1. orthorhombic InAl3As4 (Amm2): M11 calculated band gap 5.91 eV
2. tetragonal Sc3RhNi2 (P4/mmm): vdW-DF calculated band gap 0.00 eV